First-principles data

At the PET-OMat-S (machine-learned potential) level, orthorhombic V$_{3}$CuAg in Fmm2, no. 42 shows an enthalpy of mixing ΔH$_{mix}$ from the I4/mmm end members V$_{3}$Cu$_{2}$ and V$_{3}$Ag$_{2}$ of 17.78 meV per atom.